| compound | functional | remark | bond dissociation energy at 0 K [eV] |
|---|---|---|---|
| gas-phase dissociation SiCl2(OtBu) → SiCl(OtBu) + Cl | r2SCAN-D4//ωB97X-D3(BJ) | not checked against measurements | 3.06 |